Computed values

the gas-phase dissociative ionization e⁻ + BBr3(thf) → BBr2(thf) + Br⁺ + 2 e⁻ (thf: tetrahydrofuran) was studied in PBE0-D3(BJ)//ωB97X-D3(BJ) (remark: not checked against measurements), where its thermochemical threshold Eth(0 K) equals 15.81 eV.
Within LAK on r2SCAN geometries, an O atom (bonded to 1 In, 2 Ga and 1 Zn at 1.88 to 2.48 Å) in non-crystalline In–Ga–Zn oxide with [In]:[Ga]:[Zn] = 2:1:1 (defect-free, quenched sample 6) (remark: such values missed their lab check; a learned potential made the glass) is found to have a nuclear quadrupole coupling constant C_Q of ¹⁷O of 2.60 MHz.
a 6-atom Co cluster on bare β-Si3N4(0001) (lowest form found, unreacted with the surface) was studied in r2SCAN+rVV10 (remark: this method missed its lab check; the surface is metastable, as it has a lower form), where its cluster binding energy per atom vs. separated adatoms on the surface (positive = bound) equals -0.14 eV, its cohesive energy per atom of the adsorbed cluster, including its bonding to the surface, vs. free atoms (positive = bound) equals 4.46 eV, its dissociation energy into adsorbed 4-atom and 2-atom clusters equals -0.31 eV and its dissociation energy into adsorbed 3-atom and 3-atom clusters equals -0.54 eV.
gaseous C(OH)2 (name: dihydroxocarbon) was studied in ωB97M-V//ωB97X-D3(BJ), where its C 2p weight in the hole orbital created by vertical ionization equals 37 %, its C 2s weight in the hole orbital created by vertical ionization equals 31 %, its O 2p weight in the hole orbital created by vertical ionization equals 25 %, its residual weight of the vertically ionized orbital after projecting out the occupied free-atom shells equals 6 % and its r_rms (ionized orbital, vertical ionization) equals 1.3 Å.